Simulation summary

We ran HSE06 on r²SCAN+rVV10 geometries on a free-standing (001) film of 4 cation layers cut from tetragonal (P42/nmc) ZrO2 (indexed on a 3.6 × 3.6 × 5.2 Å cell, with 2 × (O replaced by 2 F) on each face per 26 Å² cell) (remark: not checked against measurements) and found that its ΔE_bulk of the parent phase relative to the m-phase (P21/c) is 95.3 meV per cation.
When a slab model of the tetragonal HfO2 (100) surface (P42/nmc, free-standing, 8 cation layers) (indexed on a 3.6 × 3.6 × 5.2 Å cell, with 3 × (O replaced by 2 F) on each face per 37 Å² cell) is calculated with r²SCAN on r²SCAN+rVV10 geometries (remark: not checked against measurements), the ΔE_bulk of the parent phase relative to the m-phase (P21/c) is 147.5 meV per cation.
We ran r²SCAN+rVV10 on an isolated slab with 8 metal-atom layers built from bulk ferroelectric Pca21 Hf0.5Zr0.5O2 in the (111) orientation (polar axis c, Hf and Zr in alternate planes, with 4 H2O taken up on each face per 45 Å² cell) (remark: not checked against measurements) and found that its ΔE_bulk of the parent phase relative to the m-phase (P21/c) is 38.7 meV per cation.